Calculated properties

We ran PET-MAD-S 1.6 (machine-learned potential) on substitutional bromine on the selenium site (Br_Se) (site 1 of 4) in MoSeTe (space group Pm, no. 6) (1 in every 8 substituted) (remark: doubtful: it includes the strain energy of another functional's geometry) and found that its ΔE_sub is -0.44 eV. When substitutional arsenic on the tellurium site (As_Te) in 1T-platinum ditelluride (1 in every 18 substituted) is calculated with PBE+D3(BJ), the ΔE_sub is 0.24 eV. We ran PBEsol on substitutional selenium on the nitrogen site (Se_N) in willemite-II trisilicon tetranitride (space group I-43d, no. 220) (1 in every 16 substituted) (remark: doubtful: it includes the strain energy of another functional's geometry) and found that its ΔE_sub is 6.54 eV. We ran PBE on substitutional carbon on the nitrogen site (C_N) in Mg2SnSiN4 (space group I-4, no. 82) (1 in every 20 substituted) and found that its ΔE_sub is 3.56 eV. We ran PBE on substitutional phosphorus on the germanium site (P_Ge) (site 7 of 11) in Ge11Si (space group P1, no. 1) (1 in every 22 substituted) (remark: doubtful) and found that its ΔE_sub is 0.18 eV. When O substituting for C in Zr4C3N (space group Pm-3m) (1 in 12) is calculated with SevenNet-l3i5 (machine-learned potential), the ΔE_sub is -3.89 eV. We ran PET-OMat-S (machine-learned potential) on substitutional zinc on the nickel site (Zn_Ni) in B2 nickel monoaluminide (space group Pm-3m, no. 221) (1 in every 16 substituted) and found that its ΔE_sub is 1.38 eV. We ran PBE on substitutional boron on the carbon site (B_C) in Zr3CN2 (space group P-1, no. 2) (1 in every 4 substituted) and found that its ΔE_sub is 0.87 eV. We ran PET-OMAD-S (machine-learned potential) on substitutional zirconium on the niobium site (Zr_Nb) in NbWMo (space group P3m1, no. 156) (1 in every 9 substituted) and found that its ΔE_sub is 0.40 eV. When Pb substituting for Sb in ScGe2SbTe5 (space group P3m1) (1 in 4) is calculated with MACE-MPA-0 (machine-learned potential) (remark: doubtful: it includes the strain energy of another functional's geometry), the ΔE_sub is -0.49 eV. We ran PET-MAD-S 1.6 (machine-learned potential) on Cd substituting for In (site 1 of 2) in In2Ga3As5 (space group Cm) (1 in 6) and found that its ΔE_sub is 0.76 eV. When substitutional gallium on the zinc site (Ga_Zn) in Zn3Al2S6 (space group R3, no. 146) (1 in every 9 substituted) is calculated with PBE (remark: doubtful: it includes the strain energy of another functional's geometry), the ΔE_sub is 1.46 eV. When Al substituting for Zn in Pt6ZnSn (space group P4/mmm) (1 in 4) is calculated with PBE, the ΔE_sub is -1.45 eV. When substitutional tungsten on the tantalum site (W_Ta) in M-type lutetium orthotantalate (space group C2/c, no. 15) (1 in every 4 substituted) is calculated with vdW-DF-cx (remark: doubtful: it includes the strain energy of another functional's geometry), the ΔE_sub is 3.67 eV. When substitutional mercury on the gallium site (Hg_Ga) (site 2 of 5) in Ga5Al3N8 (space group P3m1, no. 156) (1 in every 15 substituted) is calculated with PBE (remark: doubtful), the ΔE_sub is 5.08 eV. When substitutional chlorine on the sulfur site (Cl_S) (site 1 of 4) in TaMo3S8 (space group P-6m2, no. 187) (1 in every 24 substituted) is calculated with r²SCAN+D3(BJ), the ΔE_sub is -0.60 eV.